Computed values

Compound & Space group & Theory & Result \\
\hline
Fe5O2F8 & P21/c & r²SCAN+U & Bader volume averaged over Fe sites 9.0 Å³; Bader volume averaged over O sites 14.3 Å³; Bader volume averaged over F sites 12.8 Å³ \\
C4H14Ga2N2Se5 & C2/c & HSE06 hybrid DFT & calculated direct gap Eg^dir 2.70 eV; calculated electronic band gap Eg with SOC included 2.66 eV \\
alpha-Ti & P63/mmc & r2SCAN meta-GGA & lightness in the CIE L*a*b* color space 82; a* coordinate in CIELAB color space 2; b* (CIELAB color) 3; CIELAB chroma C* 4 \\
RbTlSnI4 & I4mm & r²SCAN+rVV10 shifted to the HSE06 gap & long-wavelength index of refraction 2.55; electronic part of the relative permittivity (εel) 6.51; RI at 589 nm 2.61; long-wavelength birefringence 0.358; double refraction for 589 nm light 0.117; direct absorption edge (α = 1 μm⁻¹) 1.14 eV \\